{"formula": "beta-Si₃N₄", "case": "point defect Tc_{Si}, charge +2, spin 1/2, about Cs symmetry, nucleus: Tc with 4 N at 1.82 to 1.85 Å, part of the defect and with the most spin", "xc": "PBEsol on HSE06 geometries", "remark": "transition-metal guests' couplings missed their lab check; the orbital term is left out, and may be large", "A_iso(⁹⁹Tc) [MHz]": -164, "technetium-99 anisotropic hyperfine coupling b (A∥ = a + 2b) [MHz]": 104}
{"formula": "monoclinic HfO2", "case": "Tc on Hf's site, charge +1, spin 1, about C1 symmetry, nucleus: Tc with 7 O at 1.93 to 2.15 Å, part of the defect and with the most spin", "xc": "HSE06", "remark": "transition-metal guests' couplings missed their lab check; the orbital term is left out, and may be large", "A_iso(⁹⁹Tc) [MHz]": -334, "technetium-99 anisotropic hyperfine coupling b (A∥ = a + 2b) [MHz]": 39.2}